| compound | case | method | remark | NQCC C_Q for ²H [MHz] | asymmetry parameter η of the electric field gradient tensor |
|---|---|---|---|---|---|
| amorphous InGaZnO₄ with a low mass density of 5.24 g cm⁻³ | H atom (of a hydroxyl; nearest O at 0.966 and 2.39 Å; its O has Zn at 1.96 Å (which has 4 O), In at 2.13 Å (5 O)) at interstitial H (charge +1; as a hydroxyl; nearest metals Zn at 2.5 Å, In at 2.7 Å, Ga at 3.2 Å, Ga at 3.4 Å and Zn at 3.5 Å) | LAK on r²SCAN geometries | such values missed their lab check, which had only other elements; a learned potential made the glass | 0.302 | 0.03 |